Ca2Mg(CN2)3 (R-3c, No. 167) by r2SCAN+rVV10 => ρ 2.39 g/cm3, ΔE vs. competing phases 14 meV atom⁻¹, cohesion energy 5.80 eV per atom
La-Pb compound La4Pb3 (I-43d, No. 220) by r²SCAN => ρ 7.99 g/cm3, cohesion energy 4.30 eV per atom, Fermi-level density of states 0.05 per eV per atom
Ca-Pd-Zn compound CaPd5Zn2 (I4/mmm, No. 139) by r²SCAN => ρ 9.37 g/cm3, ΔE vs. competing phases 2 meV atom⁻¹, cohesion energy 3.79 eV per atom, Fermi-level density of states 0.23 per eV per atom
mercury uranium oxide HgUO4 (Cmmm, No. 65) by r²SCAN => ρ 8.96 g/cm3, cohesion energy 5.18 eV per atom